First-principles data

hexagonal Rh₂Pt₅B in P-6m2, #187 was studied in DFT (r2SCAN), where its density equals 17.82 g/cm³, its energy above competing phases equals 17 meV/atom, its cohesive energy equals 5.80 eV/atom and its states at Fermi level equals 1.33 per eV per atom.
Within DFT (r2SCAN), rhombohedral KLuHgTe₃ in R-3m, #166 is found to have a density of 6.29 g/cm³, an energy above competing phases of 33 meV/atom and a cohesive energy of 3.16 eV/atom.
hexagonal Zr₂Co₃Si in P6₃/mmc, #194 was studied in DFT (r2SCAN), where its density equals 7.87 g/cm³, its energy above competing phases equals 48 meV/atom, its cohesive energy equals 5.52 eV/atom and its states at Fermi level equals 0.75 per eV per atom.
Within r2SCAN+rVV10, tetragonal Nb₂Co₂GaSb in I-42d, #122 is found to have a density of 8.45 g/cm³, an energy above competing phases of -12 meV/atom and a cohesive energy of 5.29 eV/atom.
Within DFT (PBE), cubic FeNi₆Ga in Fm-3m, #225 is found to have a density of 8.76 g/cm³, an energy above competing phases of 14 meV/atom, a cohesive energy of 4.68 eV/atom and a states at Fermi level of 0.87 per eV per atom.
Within r2SCAN+U, triclinic NaCr₂F₆ in P-1, #2 is found to have a density of 3.11 g/cm³ and an energy above competing phases of 33 meV/atom.
Within DFT (PBE), RbFeAl2F9 in Cmmm is found to have a density of 3.47 g/cm³, an energy above competing phases of 12 meV/atom and a cohesive energy of 4.84 eV/atom.
orthorhombic K₂LiYBi₂ in Pmc2₁, #26 was studied in r2SCAN+rVV10, where its density equals 4.83 g/cm³, its energy above competing phases equals 45 meV/atom and its cohesive energy equals 2.87 eV/atom.